DFT results

YInN2 (yttrium indium nitride) (space group P-3m1) by PET-MAD-S 1.6+D3(BJ) (machine-learned potential) → V/N 13.4 A^3/atom